Simulation summary

Crystal  Space group  System  Method  Zero-frequency electronic refractive index n(0) within DMFT
trigonal Sr₃Fe₃SbSi₂O₁₄  P321  -  PBEsol+DMFT at 600 K with no U on the anions, paramagnetic, at long wavelengths  1.82
monoclinic La₂FeGaO₆  P2₁/c  u: 4.4, double counting: following, bands: pbesol, kelvin: 600, wavelength: 633  PBEsol+DMFT at 600 K with U = 4.4 eV and no U on the anions, paramagnetic, at long wavelengths  2.27
rhombohedral Mn₂CrSbO₆  R3  double counting: following, bands: pbesol, kelvin: 600, wavelength: 633  PBEsol+DMFT at 600 K with no U on the anions, paramagnetic, at long wavelengths  2.166
orthorhombic nickel tellurite  Pnma  -  r2SCAN+DMFT at 600 K with no U on the anions, paramagnetic, at long wavelengths  2.289
monoclinic HgFe₂(AsO₄)₂(OH)₂  P2₁/c  -  PBEsol+DMFT at 600 K with no U on the anions, paramagnetic, at long wavelengths  1.969
monoclinic Ca₂V₃O₈  C2/m  -  r2SCAN+DMFT at 600 K with no U on the anions, paramagnetic, at long wavelengths  2.519
SrV3O7  Pmmn  -  r2SCAN+DMFT at 600 K with no U on the anions, paramagnetic, at long wavelengths  2.111
kagome-staircase nickel orthovanadate  -  -  r2SCAN+DMFT at 600 K with no U on the anions, paramagnetic, at long wavelengths  2.28
trigonal Sr₃Fe₃TaSi₂O₁₄  P321  -  PBEsol+DMFT at 600 K with no U on the anions, paramagnetic, at long wavelengths  1.871
CaV3O7  Pnma  -  r2SCAN+DMFT at 600 K with no U on the anions, paramagnetic, at long wavelengths  2.113
trigonal MnPtSO₆  P-31c  -  PBEsol+DMFT at 600 K with no U on the anions, paramagnetic, at long wavelengths  2.46
ScCrO3  Pnma  -  r2SCAN+DMFT at 600 K with no U on the anions, paramagnetic, at long wavelengths  2.318